Computed values

rhombohedral Mg4Cd8Zn4PTe15 (space group R3m, No. 160); r2SCAN; a 8.963 Å; c-axis length 44.72 Å
tetragonal CrFe3Ir4(100) surface (space group I4/mmm, No. 139), film thickness 5.6 Å; PET-OMat-S (machine-learned potential); surface formation energy 2.75 J m-2
tetragonal Mg5La2Sc(100) surface (space group I4/mmm, No. 139), film thickness 10.0 Å; r2SCAN; average distance from each atom to its closest neighbor 3.087 Å; minimum distance between any two atoms 3.002 Å
monoclinic Ti4Mo3(010) surface (space group Cm, No. 8), film thickness 6.3 Å; optPBE-vdW; work function 3.86 eV
Sc6SnGeN (space group F-43m); r2SCAN; atomic volume 19.4 Å³ per atom
trigonal ordered Sc0.5Ga0.5N (space group P3m1, No. 156), Si substituting for Ga (Si_Ga), sublattice concentration 1/9; HSE06 (remark: doubtful: the moment doesn't fit the electron count, so bands are partly filled on this k-mesh); calculated largest energy gap near the Fermi level 2.946 eV; calculated energy of the lowest unoccupied state relative to the highest occupied state 0.000 eV; total magnetic moment per cell 0.734 Bohr magnetons; largest local spin magnetic moment μ_spin 0.049 Bohr magnetons
tetragonal ordered La4As2.5P0.5 (space group I-4, No. 82); TM (remark: doubtful: it includes the strain energy of another functional's geometry); E_f -1.41 eV per atom
triclinic Rb2NbVO2I8 (space group P-1, No. 2); rev-vdW-DF2; magnetic moment 0.04 Bohr magnetons per atom
CdHg2S2Se (space group Cmc21); PBEsol (remark: without LO-TO splitting); top zone-centre optical mode 281 cm-1
Mg2GaGe (space group P21/m), (010) surface, 6.0 Å film; r2SCAN; work function 4.11 eV
monoclinic Hf2Ta3 (space group C2/m, No. 12); PET-OMat-S (machine-learned potential); E_f 0.11 eV per atom
hexagonal Au7Al3 (space group P6_3mc, No. 186), neutral Au vacancy defect (Vac_Au) (7-fold site), Al-rich limit, 40-atom supercell; PBEsol; E_form 0.45 eV
hcp Ni (space group P6_3/mmc, No. 194), Pt substitutional (Pt_Ni), sublattice concentration 1/36; PET-OMat-S (machine-learned potential); substitutional energy -0.14 eV
orthorhombic CaPb3O2Po2 (space group Imma, No. 74); r2SCAN; ΔE_mix vs. P4/nmm Pb2OPo and P4/nmm Ca2OPo 71.21 meV/atom
orthorhombic InGa2Sb3(110) surface (space group Cmc2_1, No. 36), film thickness 8.6 Å; HSE06; calculated lowest direct band-gap energy E_dir 1.704 eV
wolframite-type MgMoO4 (space group P2/c); PBEsol (remark: without LO-TO splitting); top zone-centre optical mode 886 cm-1